When the (100) surface of CaCo2P2 (P4/nmm) (7.7 Å film) is calculated with r2SCAN, the surface energy per unit area is 1.22 J/m2. When Cd on the Ga site (12-fold site) in hexagonal LaCu₄Ga₆ (P6̄m2) (1 in 18) is calculated with r2SCAN+SOC, the DOS within ~0.4 eV of E_F is 0.297 states/eV per atom. When Ga on the Sn site in orthorhombic Cu₂HgSnSe₄ (Pmn2₁) (1 in 4) is calculated with PBEsol, the lattice parameter a is 8.125 angstrom, the b lattice parameter is 6.973 angstrom, the length of lattice vector c is 6.696 angstrom, the average distance from the dopant site to its 4 nearest neighbors is 2.438 angstrom and the per-atom volume change ΔV/V_0 is -1.681 %. When the (001) surface of KLiCu2Br4 (I222) (8.3 Å film) is calculated with HSE12s (remark: doubtful: it includes the strain energy of another functional's geometry), the surface energy per unit area is 0.06 J/m2. We ran rVV10 on monoclinic ordered Hf₀.₇₅Ti₀.₂₅Se₁.₅Te₀.₅ (P2/m) and found that its DOS within ~0.4 eV of E_F is 0.346 states/eV per atom. When Pt on the Sc site in wolframite-type scandium tantalate (P2/c) (1 in 4) is calculated with HSE06, the ΔE_sub is 9.89 eV. When Gd on the Sr site in cubic perovskite strontium metasilicate (1 in 8) is calculated with DD-PBE0, the computed largest eigenvalue gap in the neighborhood of the Fermi level is 4.836 eV and the computed energy of the lowest unoccupied state relative to the highest occupied state is 0.000 eV. When the neutral Ag vacancy (next to 2 Ag, 6 In and 2 Sn) in monoclinic Ag₃In₅Sn (Cm) (27-atom cell, from the pure elements) is calculated with r2SCAN, the E_form is -0.03 eV. We ran PBEsol+U on Ni substituting for Fe in H2FePO5 (C2/c) (1 in 4) (remark: not the ground state) and found that its total magnetic moment per cell is 16 μB and its maximum site-projected spin moment is 4.348 μB. When orthorhombic CaIrIn₄ (001) (Pmma) (22.3 Å film) is calculated with r2SCAN, the workfunction is 3.45 eV. We ran MACE-MPA-0 (machine-learned potential) on tetragonal Mn₂FeB₂ (P4/mbm) and found that its softest optical mode frequency at q = 0 (negative if unstable) is 157.2 cm⁻¹. We ran MS0 on Sn substituting for Zn in stannite Cu2ZnGeSe4 (I-42m) (1 in 4) (remark: doubtful: it includes the strain energy of another functional's geometry) and found that its ΔE_sub is 1.77 eV. We ran r2SCAN on Hg8Zn4Se6Te3S3 (Cm) and found that its average distance from Te to its 4 nearest neighbors is 2.771 angstrom and its average distance from S to its 4 nearest neighbors is 2.554 angstrom. When Na substituting for Sr in Sr2Pd4GeAs3 (C222) (1 in 6) is calculated with r2SCAN, the ΔE_sub is 2.05 eV. When AcHO2 (P21) is calculated with PBEsol, the computed smallest valence-to-conduction band gap at the same k-point is 3.927 eV. When rhombohedral Li₂BaMg₂Si₂ (101̄0) (R3̄m) (3.9 Å film) is calculated with BLYP (remark: doubtful: it includes the strain energy of another functional's geometry), the surface energy per unit area is 0.69 J/m2.